{"formula": "ordered YHf₀.₅Ti₀.₅NO₂", "sg": "C2", "xc": "r²SCAN+D3(BJ)", "remark": "doubtful: the cell and its end members may not have kept one structure", "energy of mixing from YTiNO2 and YHfNO2 in the I212121 structure [meV/atom]": 8.461}